TM predicts that CrGaSe$_3$ in P2$_1$/m, monoclinic (in the ferromagnetic phase) has a net magnetic moment μ of 0.6 Bohr magnetons per atom.
v2-sregTM predicts that Ga$_3$Mn$_2$ in P$\bar{3}$m1, trigonal (ε$_{biax}$ = -1.2% in the (0001) plane) has a net magnetic moment μ of 0.7 Bohr magnetons per atom.
r2SCAN predicts that CoRu$_3$V$_4$ in P4/mmm, tetragonal has a net magnetic moment μ of 0.5 Bohr magnetons per atom.
LDA (VWN) predicts that AuCo$_2$Sn in P4/mmm, tetragonal (ε$_{biax}$ = +2% in the (100) plane) has a net magnetic moment μ of 0.3 Bohr magnetons per atom.
r2SCAN gives CoNi4Ru2Al4 in P3m1 (+2.25% shear strain between [11-20] and [1-100]) a net magnetic moment μ of 0.3 Bohr magnetons per atom.
PBEsol predicts that C$_2$Si$_2$U$_3$ in I4/mmm, tetragonal has a net magnetic moment μ of 0.6 Bohr magnetons per atom.
HSE06 gives Co$_2$FeGa$_3$ in P4/mmm, tetragonal (remark: doubtful: the cell isn't fully relaxed) a net magnetic moment μ of 0.9 Bohr magnetons per atom.
HSE06 predicts that BaLuMn$_2$O$_6$ in P4/mmm, tetragonal has a net magnetic moment μ of 0.7 Bohr magnetons per atom.
HISS gives FeMn$_4$Pd$_4$Pt in P4mm, tetragonal (remark: not the ground state) a net magnetic moment μ of 2.3 Bohr magnetons per atom.
PBEsol predicts that Fe14AlSn in Cmmm (+2% biaxial strain in the (010) plane, other dimensions held) has a net magnetic moment μ of 1.9 Bohr magnetons per atom.
HISS gives CoCu$_4$Ni$_2$Pt in I4mm, tetragonal a net magnetic moment μ of 0.5 Bohr magnetons per atom.
MS-PBEl gives ZrMnIr in Imma (+1.5% biaxial strain in the (001) plane) a net magnetic moment μ of 0.0 Bohr magnetons per atom.